First-principles data

Compound	Symmetry	System	Theory	Remark	E_form [eV]
SrIr2Zn	R-3m	neutral Zn vacancy, 32-atom cell, from the pure elements	DFT (r2SCAN)	-	2.3
GaAlP2	P2_1/m	neutral P-site vacancy (VP) (next to 1 Al, 2 Ga and 1 P), vs. pure elements, 32 atoms/cell	BEEF-vdW	doubtful: it includes the strain energy of another functional's geometry	2.3
CoNi3Ge2Si2	Amm2	neutral Si-site vacancy (VSi) (10-fold site), vs. pure elements, 32 atoms/cell	r²SCAN+SOC	doubtful: it includes the strain energy of another functional's geometry	2.1
Hf2CN	R3m	neutral N-site vacancy (VN), vs. pure elements, 28 atoms/cell	MACE-MPA-0 (machine-learned potential)	-	3.9
GaAlNSb	Cc	neutral N vacancy, 40-atom cell, from the pure elements	MACE-MPA-0+D3(BJ) (machine-learned potential)	-	1.3
In6GaPAs6	Imm2	neutral antisite Ga on the As sublattice (GaAs) (site 4 of 6), vs. pure elements, 28 atoms/cell	DFT (PBEsol)	-	1.7
TiNbSn4	I4/mcm	neutral antisite Nb on the Sn sublattice (NbSn), vs. pure elements, 24 atoms/cell	DFT (PBEsol)	-	1.4
Sr2CaCu2	P4/mbm	neutral antisite Sr on the Ca sublattice (SrCa), vs. pure elements, 30 atoms/cell	DFT (PBEsol)	-	0.1
TaPd9Zn2	P4/mmm	neutral Zn-site vacancy (VZn), vs. pure elements, 48 atoms/cell	BEEF-vdW	doubtful: it includes the strain energy of another functional's geometry	2.3
Ba2Pt3AuGa4	P-4m2	neutral Pt-site vacancy (VPt) (5-fold site), vs. pure elements, 30 atoms/cell	rMS-RPBEl	doubtful: it includes the strain energy of another functional's geometry	1.8
Hf2NiSi2	P4/mbm	neutral Si-site vacancy (VSi), vs. pure elements, 30 atoms/cell	BEEF-vdW	doubtful: it includes the strain energy of another functional's geometry	2.5
Y6Ge2As3Se	P-1	neutral B interstitial, 36-atom cell, from the pure elements	SG4	doubtful: it includes the strain energy of another functional's geometry	0.2
HfSiC2	P3m1	neutral C-site vacancy (VC) (site 3 of 8), vs. pure elements, 48 atoms/cell	DFT (PBEsol)	-	2.9
Cs2SnSb2	C2/c	neutral Sb vacancy, 30-atom cell, from the pure elements	DFT (LDA)	doubtful: it includes the strain energy of another functional's geometry	1.1
Zr4TaNb3N8	Amm2	neutral N-site vacancy (VN) (next to 1 Nb, 1 Ta and 4 Zr), vs. pure elements, 32 atoms/cell	DFT (PBEsol)	-	3.2
Y8As4PSe3	R-3m	neutral As self-interstitial (As_i), vs. pure elements, 32 atoms/cell	hybrid DFT (HSE06)	doubtful: it includes the strain energy of another functional's geometry	3.4
La8GeSe7	I4/mmm	neutral Ge-on-Se antisite (site 1 of 3), 32-atom cell, from the pure elements	SG4	doubtful: it includes the strain energy of another functional's geometry	1.8
Y4Ir7Ge6	Im-3m	neutral Ir self-interstitial (Ir_i), vs. pure elements, 34 atoms/cell	DFT (r2SCAN)	-	3.9
In8P5Sb3	Pm	neutral O interstitial, 32-atom cell, from the pure elements	DFT (LDA)	doubtful: it includes the strain energy of another functional's geometry	-2.2
Sr2ScRuO6	R-3	neutral O vacancy, 30-atom cell, from the pure elements	DFT (PBEsol)	not the ground state	3.7
Na4FeO3	Cc	neutral Na vacancy (site 4 of 4), 32-atom cell, from the pure elements	optB88-vdW	doubtful: it includes the strain energy of another functional's geometry	1.5
Ba2Mg3Al	R-3m	neutral Ba-on-Mg antisite, 24-atom cell, from the pure elements	PET-OMAD-S (machine-learned potential)	-	0.6
YCu4Ga	Cmmm	neutral Y self-interstitial (Y_i), vs. pure elements, 36 atoms/cell	PET-OMAD-S (machine-learned potential)	-	2.1
ZnIn5Te8	C2	neutral Te vacancy (site 2 of 4), 28-atom cell, from the pure elements	DFT (PBEsol)	-	0.4
SbGaTe3	P-1	neutral antisite Sb on the Te sublattice (SbTe) (site 2 of 3), vs. pure elements, 30 atoms/cell	DFT (LDA)	doubtful: it includes the strain energy of another functional's geometry	0.8
Hf4Zr4CN7	Cm	neutral O interstitial, 48-atom cell, from the pure elements	hybrid DFT (HSE06)	doubtful: it includes the strain energy of another functional's geometry	-0.6
La3RhPt2In3	P31m	neutral In self-interstitial (In_i), vs. pure elements, 27 atoms/cell	hybrid DFT (HSE06)	doubtful: it includes the strain energy of another functional's geometry	2.2
RbMgIrCl6	P312	neutral Mg self-interstitial (Mg_i), vs. pure elements, 27 atoms/cell	hybrid DFT (HSE06)	doubtful: it includes the strain energy of another functional's geometry	-0.7
PtNb2S6	-	neutral S-site vacancy (VS) (site 1 of 3) in a sheet, vs. pure elements, 27 atoms/cell	PET-OMAD-S (machine-learned potential)	-	2.4
Pb6S3Se2Te	P-3m1	neutral antisite Te on the Se sublattice (TeSe), vs. pure elements, 36 atoms/cell	DFT (r2SCAN)	-	0.5
Rb2NaNbOF5	I4mm	neutral F-site vacancy (VF) (4-fold site), vs. pure elements, 30 atoms/cell	r²SCAN+D3(BJ)	-	6.4
PbCdS2	P1	neutral Pb-site vacancy (VPb) (site 3 of 3), vs. pure elements, 24 atoms/cell	hybrid DFT (HSE06)	doubtful: it includes the strain energy of another functional's geometry	2.6